Crystal & Symmetry & Functional & Result \\
\hline
La4Mn3ZnSi4B12 & C222 & DFT-r2SCAN & net spin moment 0.00 Bohr magnetons per atom \\
Li2NiP4O12 & Pnma & DFT-HSE06 & heat of formation -2.26 eV atom⁻¹ \\